Calculated properties

r2SCAN+rVV10 predicts that an Al atom (in CH4Al; bonded to H and C, and to 2 O of the surface) of the adsorbed product of the step O-AlMe(OiPr)* → O-AlHMe* + Me2C=O (earlier: AlMe2(OiPr) monomer binds at O-H and loses Me as CH4) on hydroxylated α-cristobalite SiO2(101) (single silanols, 4.9 OH/nm²) (coverage 0.61 per nm²) (remark: the product may have lower forms) has an Al-H bond distance of 1.61 Å, an Al-C bond distance of 1.94 Å, a closest Al–O contact distance to the surface of 1.74 Å, a length of the longest bond from aluminum to surface oxygen of 1.99 Å and a height relative to the topmost heavy atom of the surface before adsorption of 0.9 Å. HSE06 at r2SCAN's lattice gives the H_i-Al_Zn associate in zinc-blende ZnTe (charge 0, C3v symmetry) an Al–H bond length at the defect (64-site supercell, single k-point) of 1.610 Å.